HCl adsorbed on GaN(0001), with H on three in four of the top Ga atoms, molecular adsorption, coverage 0.95 nm⁻²
functional: r2SCAN+rVV10
remark: not checked against measurements; the slab has an unscreened polarization field; at best metastable, as a reacted form is lower in r2SCAN+rVV10
adsorbate binding energy E_b (more negative = stronger binding): -0.13 eV